Simulation summary

crystal, symmetry, theory, lowest optical-branch frequency at the BZ center (negative for an imaginary mode) [1/cm]
rhombohedral GaAlPSb, "R3m, No. 160", PBE, 70.40
FePtNi2, P-6m2, SevenNet-l3i5 (machine-learned potential), 74.29
CoPd2Ni2, I4mm, PET-OMat-S (machine-learned potential), 94.47
orthorhombic Ti3MoN2, "Imm2, No. 44", PET-OMAD-S (machine-learned potential), 196.2
monoclinic Sc5InN6, "C2/m, No. 12", PET-OMAD-S+D3(BJ) (machine-learned potential), 130.9
monoclinic Li2CoTiO4, "C2/m, No. 12", CHGNet 0.3.0 (machine-learned potential), 74.78
tetragonal TiCu2Al, "P4mm, No. 99", PET-OMAD-S (machine-learned potential), 171.3
orthorhombic Zr3TiN2, "Amm2, No. 38", PBE, 56.90
tetragonal Th2Ag, "I4/mcm, No. 140", PBEsol, 58.95
orthorhombic In2AlP2Sb, "Imm2, No. 44", PBEsol, 48.85
monoclinic Mo3Ag2, "C2/m, No. 12", PET-OMAD-S (machine-learned potential), 61.22
monoclinic Sn2GeSe6, "C2/m, No. 12", MACE-MPA-0+D3(BJ) (machine-learned potential), 28.36
Fe5CoNi2, Cmm2, MACE-MPA-0 (machine-learned potential), 36.88
monoclinic ZrTiSeS5, "Pm, No. 6", PET-OMAD-S+D3(BJ) (machine-learned potential), 74.44
trigonal CdHgZn2S4, "P3m1, No. 156", PET-OMAD-S (machine-learned potential), 29.70
tetragonal Ag4WO4, "I4/mmm, No. 139", PET-OMat-S (machine-learned potential), 31.08
trigonal CuNiTe2, "P-3m1, No. 164", PET-OMat-S (machine-learned potential), 86.46
rhombohedral In4GaSb5, "R3m, No. 160", PBEsol, 25.19
rhombohedral Li3InGa, "R3m, No. 160", PBE, 107.9
CoAl2, I4/mmm, PBE, 225.1
monoclinic IrCS4, "P21/c, No. 14", PBEsol, 73.89
trigonal magnesium tin nitride, "P3m1, No. 156", PBEsol, 125.5
trigonal MnFe2, "P-3m1, No. 164", MACE-MPA-0 (machine-learned potential), 127.6
orthorhombic W3Ge2Si4, "Fmm2, No. 42", PET-OMAD-S (machine-learned potential), 126.9